First-principles data

compound & symmetry & theory & remark & formation energy [eV/atom] \\
\hline
orthorhombic TiRh$_{2}$ & Cmmm, No. 65 & rev-vdW-DF2 & doubtful: it includes the strain energy of another functional's geometry & -0.72 \\
InGa3P2Sb2 & C2 & PBEsol & - & -0.20 \\